Co₃Ni₄Pt₃ [P3m1, no. 156] by DFT (LDA) → density of states N(E) averaged over approximately E_F ± 0.2 eV 1.465 states/eV per atom, spin polarisation in the vicinity of the Fermi level -68.66 %, maximum local spin moment 1.701 μB
ordered In₀.₅Ga₀.₅Sb [P4/mmm, no. 123] by DFT (LDA) → density of states N(E) averaged over approximately E_F ± 0.2 eV 0.583 states/eV per atom, mean magnitude of the group velocity on the Fermi surface 8.746 10⁵ m/s, VRH shear modulus G 17.84 GPa, VRH Young's modulus 48.95 GPa, C11 89.54 GPa, C12 77.18 GPa
Ir₄Mn₅ [I4/mmm, no. 139], at 3 gigapascals by vdW-DF-cx (remark: not the ground state; doubtful) → density of states N(E) averaged over approximately E_F ± 0.2 eV 0.912 states/eV per atom, spin polarisation in the vicinity of the Fermi level 8.25 %, maximum local spin moment 2.294 μB
AlHf₂Nb [Cmcm, no. 63] by r2SCAN+SOC → density of states N(E) averaged over approximately E_F ± 0.2 eV 0.756 states/eV per atom
FeMo [Pm3̄m, no. 221] by DFT (r2SCAN) → density of states N(E) averaged over approximately E_F ± 0.2 eV 0.719 states/eV per atom, mean magnitude of the group velocity on the Fermi surface 4.461 10⁵ m/s, spin polarisation in the vicinity of the Fermi level 22.47 %, maximum local spin moment 2.575 μB
N₂NbTi [P4/mmm, no. 123], ε_biax = -0.8% in the (001) plane by hybrid DFT (HSE06) → density of states N(E) averaged over approximately E_F ± 0.2 eV 0.317 states/eV per atom, mean magnitude of the group velocity on the Fermi surface 11.23 10⁵ m/s, average in-plane normal stress (+ tensile, − compressive) -7.105 GPa
A15 Cr₃Ru by DFT (LDA) (remark: doubtful: the average over energy may be far from the value at the Fermi level itself, and can even change the other way) → density of states N(E) averaged over approximately E_F ± 0.2 eV 1.458 states/eV per atom
AgAl₄Pt₂Ru [R3̄m, no. 166] by GAM → density of states N(E) averaged over approximately E_F ± 0.2 eV 0.186 states/eV per atom
Ta3Ru [Pm-3n] by OFR2 → density of states N(E) averaged over approximately E_F ± 0.2 eV 0.629 states/eV per atom
C₃Nb₂Ta₄ [P3m1, no. 156] by DFT (r2SCAN) → density of states N(E) averaged over approximately E_F ± 0.2 eV 0.241 states/eV per atom, VRH shear modulus G 137.3 GPa, VRH Young's modulus 350.2 GPa, C11 471.4 GPa, C12 165.1 GPa, C13 139.4 GPa
Rh5GaAs [P4/mmm] by rVV10 → density of states N(E) averaged over approximately E_F ± 0.2 eV 0.918 states/eV per atom
Nb₃Sb₂ [R3̄m, no. 166], at 1 gigapascals by DFT (r2SCAN) → density of states N(E) averaged over approximately E_F ± 0.2 eV 0.648 states/eV per atom
Ag₃Co₂Sc₃ [P6̄2m, no. 189] by hybrid DFT (HSE06) → density of states N(E) averaged over approximately E_F ± 0.2 eV 0.540 states/eV per atom, VRH shear modulus G 40.69 GPa, VRH Young's modulus 107.2 GPa, C11 161.7 GPa, C12 84.06 GPa, C13 60.34 GPa
Al₃Rh₄Sc [R3̄m, no. 166] by HISS → density of states N(E) averaged over approximately E_F ± 0.2 eV 0.154 states/eV per atom
Ir₂Pt₃ [R3̄m, no. 166] by SCAN → density of states N(E) averaged over approximately E_F ± 0.2 eV 1.185 states/eV per atom
Mo3Co2Cu3 [R32] by DFT (LDA) → density of states N(E) averaged over approximately E_F ± 0.2 eV 0.990 states/eV per atom